Computed values

transition-state theory on optB88-vdW//r²SCAN+rVV10 predicts that the reaction HfCp(OMe)3 → Hf(C5H5)(OMe)2* + OMe* (HfCp(OMe)3 = (cyclopentadienyl)trimethoxohafnium) at a full inhibitor layer of butanethiol (bound by BuSH → C4H9S* + ½ H2; 6.1 per nm²) on bare Cu(111) surface (1.48 nm² cell, gas at 10 Pa) (remark: not checked against measurements; a surface atom is drawn up, over an unknown barrier; from a constrained structure, not a true saddle; with estimated vibrations) has a log10 of the forward rate constant from the adsorbed state (s⁻¹) at 250 °C of -25.4.